First-principles data

[DFT (PBEsol)] Ba6Au3Sb2As in Immm: formation energy = -0.94 eV atom⁻¹
[DFT (PBEsol)] Na₂KCsTe₂ in P2₁/m: formation energy = -0.99 eV atom⁻¹
[r²SCAN+rVV10] AgTaZr in P4/nmm (remark: doubtful: it includes the strain energy of another functional's geometry): formation energy = -0.05 eV atom⁻¹
[PET-OMat-S (machine-learned potential)] IrV₂C in P6₃/mmc: formation energy = -0.58 eV atom⁻¹
[MS-PBEl] SnCdAsP in I2₁2₁2₁: formation energy = -0.08 eV atom⁻¹
[r2SCAN meta-GGA] Sn₂Rh₂Sr in I4/mmm: formation energy = -0.67 eV atom⁻¹
[PET-OMAD-S (machine-learned potential)] Sc2Se3 in P21/m: formation energy = -1.69 eV atom⁻¹
[DFT-LDA] MgY2Ni in P4/mmm (remark: doubtful: it includes the strain energy of another functional's geometry): formation energy = -0.22 eV atom⁻¹